InS (Pnma); DFT (r2SCAN); change of the mean refractive index with pressure: 51.92 10⁻³ per GPa; largest stress-optic coefficient: 27.75 per TPa; largest acousto-optic figure of merit for longitudinal sound: 142.65 10⁻¹⁵ s³/kg; largest Brillouin figure n⁷p²/ρv: 2229.5 10⁻⁹ m² s/kg
LiSrSb (Pnma); r2SCAN+rVV10; lowest optical vibration at Γ: 64 cm⁻¹; highest vibration at Γ, with the longitudinal shift: 350 cm⁻¹
vanadium(V) oxide (P-4m2); DFT (r2SCAN); static permittivity: 36.5; vs lab value: V2O5 (Pmmn): static permittivity = 13.8
In2GaPS2 (P3m1); r2SCAN+rVV10; hole mass in the heaviest direction: 2.16 mₑ; holes' distance to the next band at their edge: 0.79 eV; electrons' least distance to the next band, among the states near their edge: 1.10 eV; holes' least distance to the next band, among the states near their edge: 0.69 eV; mean mass of the heavier carrier: 0.36 mₑ
matlockite (lead chlorofluoride); hybrid DFT (HSE06); energy of formation: -1.85 eV/atom; vs lab value: formation enthalpy = -534.7 kJ/mol (298 K)
InCrBr3 (C2/c); r2SCAN+rVV10; computed band gap: 0.97 eV
SnNbCl7 (Cm); r2SCAN+rVV10; volume: 28.2 Å³/atom
Be(N3)Cl (Pmma); r2SCAN+rVV10; lowest optical vibration: -18 cm⁻¹; highest vibration at Γ, with the longitudinal shift: 2476 cm⁻¹